DFT results

formula & symmetry & system & functional & remark & substitution energy E$_{sub}$ [eV] \\
\hline
delafossite silver gallate & R$\bar{3}$m, no. 166 & lead-for-gallium substitution, 1 out of 13 & PET-OMat-S (machine-learned potential) & - & 3.3 \\
SnSTe & R3m & Pb substituting for Sn (3-fold site), 1 in 8 & SCAN & doubtful: it includes the strain energy of another functional's geometry & 0.1 \\